With r2SCAN+rVV10, we obtain for rutile-structured TiO2 ((001) epilayer with -3% biaxial strain, sp. gr. P42/mnm) (remark: not checked against measurements) a share of O in the valence band edge of 1 and a share of Ti in the conduction band edge of 0.97.

Calculations on a (001) superlattice of perovskite SrTiO3 and BaTiO3 (1 and 3 cation planes in turn, stress-free, space group Cm) with r2SCAN+rVV10 (remark: not checked against measurements) yield a share of O in the valence band edge of 0.99, a share of Ti in the conduction band edge of 0.91 and a share of O in the conduction band edge of 0.08.